Computed values

crystal	system	theory	remark	result
BeO (11-20)/Ca3SnO (110) interface	-	r2SCAN+rVV10 with HSE06 band edges	-	valence offset (film less substrate) -5.96 eV; conduction offset (film less substrate) 3.40 eV
amorphous Ga0.6Sr0.4O1.3 on 4H-SiC	-	r2SCAN with hybrid band edges	a learned potential made the glass; this method failed a lab check: barrier for electrons	electron barrier -0.522 eV
Ni3B (011)/cubic ZnS (110)	-	r2SCAN+rVV10 with HSE06 band edges	this method failed a lab check: a barrier's change between two metals on one substrate	electron barrier 1.55 eV; hole barrier 1.86 eV
1L HfS2 supported on Ti (10-11)	-	r2SCAN+rVV10 with HSE06 band edges	the sheet didn't stay whole; this method failed a lab check: a barrier's change between two contacts, against spectra	electron barrier 0.515 eV; hole barrier 1.538 eV
Si0.28125Ge0.71875/Ge on Si0.28125Ge0.71875(001)	-	HSE06 with spin–orbit coupling	-	electron barrier from the first layer into the second 0.062 eV; hole barrier from the first layer into the second -0.292 eV; calculated first layer's gap 0.931 eV; calculated second layer's gap 0.702 eV
I-42d MgGeAs2(110) on I-42d AgGaSe2(110)	-	HSE06	not checked against measurements	valence offset (film less substrate) 0.38 eV; conduction offset (film less substrate) 0.51 eV
LuSi on AlGaAs2(110)	-	r2SCAN	-	interface energy 0.26 J/m²
P42/mbc PdSe(110) on Cmcm InPO4(010)	-	r2SCAN+rVV10 with HSE06 band edges	-	valence offset (film less substrate) 2.07 eV; conduction offset (film less substrate) -1.55 eV
crystalline TiC gate electrode on a-HfO2	-	r2SCAN	a learned potential made the glass; this method failed its lab check	effective work function 4.832 eV
NiSi on N-terminated diamond(001)	-	r2SCAN	-	interface energy 3.24 J/m²
Zn_Ga substitutional defect at the interface between Au(001) and GaAs(001)	1.56×10¹⁴ per cm²	HSE06	an idealized interface; the same calculation in r2SCAN failed its lab check on Si and Ge	energy relative to the main interface site (in place of Ga, in the interior of GaAs) 0.87 eV; energy relative to the main interface site (in place of Ga, in the third atomic layer of GaAs) 0.34 eV; energy relative to the main interface site (in place of Ga, in the first atomic layer of GaAs) 0.00 eV
GaSb0.5As0.5/AlSb0.5As0.5, strained to InP (001)	-	HSE06 with spin–orbit coupling	-	electron barrier from the first layer into the second 0.379 eV; hole barrier from the first layer into the second 0.446 eV; calculated first layer's gap 0.741 eV; calculated second layer's gap 1.566 eV
Pb3Sn gate electrode on a-ZrO2	-	r2SCAN	a learned potential made the glass; this method failed a lab check: effective work function on HfO₂	effective work function 4.241 eV
P212121 Ag2SiO3(011) on P3121 Te(10-10)	-	r2SCAN+rVV10	-	work of separation 0.99 J/m²; shortest distance across 2.61 Å; interface dipole -0.13 eV
GaAs (111)B/Cu2HgSiSe4 (010) interface	-	r2SCAN+rVV10 with HSE06 band edges	-	valence offset (film less substrate) 0.89 eV; conduction offset (film less substrate) 1.15 eV
Au (111)–CaWO4 (112) (scheelite structure) interface	-	r2SCAN+rVV10	this method failed a lab check: a work of adhesion's change between two substrates	work of separation 0.49 J/m²; work of adhesion (at most twice the metal's surface energy) 0.49 J/m²; contact angle 127 degrees